Q: What does r2SCAN + T-matrix and Boltzmann transport give for Sc at the In position in GaInZnO4 (R3m, no. 160) (ordered structural model, uncharged defects at 1 × 10²⁶ m⁻³, orientation-averaged) (remark: this method missed its lab check; the real, disordered material conducts heat much less well)?
A: The lattice thermal conductivity at 300 K (free paths limited by boundaries to 20 nm) is 5.52 W/(m K), the lattice thermal conductivity at 300 K (free paths limited by boundaries to 100 nm) is 9.79 W/(m K) and the lattice thermal conductivity at 300 K (free paths limited by boundaries to 1000 nm) is 16.6 W/(m K).